We ran GGA-PBE on tetragonal TiTaAl₂ (P4/mmm) (remark: doubtful) and found that its ⟨v_F⟩ is 3.726 10⁵ m/s.
We ran vdW-DF2 on L12 AuCu₃ (under 8 GPa) (remark: doubtful) and found that its ⟨v_F⟩ is 9.124 10⁵ m/s.
We ran GGA-PBE on CsCl-type ZrRu (remark: doubtful) and found that its ⟨v_F⟩ is 6.368 10⁵ m/s.
We ran r²SCAN on NiGa2 (P-3m1) (on the lattice of NiAl2) (remark: doubtful) and found that its ⟨v_F⟩ is 6.466 10⁵ m/s.
When rhombohedral InAlNSb (R3m) (in the unit cell of InGaNSb) is calculated with vdW-DF-cx (remark: doubtful), the ⟨v_F⟩ is 4.142 10⁵ m/s.
When cubic Al₂Sn (Fm-3m) is calculated with r2SCAN+D3(BJ)-ATM, the ⟨v_F⟩ is 8.175 10⁵ m/s.
We ran rSCAN on alpha-ditantalum carbide (under 3 GPa) (remark: doubtful) and found that its ⟨v_F⟩ is 4.553 10⁵ m/s.
When hcp zinc metal is calculated with GGA-PBE (remark: doubtful), the ⟨v_F⟩ is 13.55 10⁵ m/s.
When cubic metallic silver (Ag) (Im-3m) is calculated with GGA-PBE, the ⟨v_F⟩ is 13.96 10⁵ m/s and the energy relative to fcc is 23.21 meV per atom.
When rhombohedral In₂NSb (R3m) (in the unit cell of In₂NAs) is calculated with GGA-PBEsol (remark: doubtful), the ⟨v_F⟩ is 4.955 10⁵ m/s.
When hcp rhenium (P6₃/mmc) is calculated with optB88-vdW (remark: doubtful), the ⟨v_F⟩ is 5.063 10⁵ m/s.
We ran DFT-LDA on rhombohedral CuAl (R-3m) (remark: doubtful) and found that its ⟨v_F⟩ is 7.809 10⁵ m/s.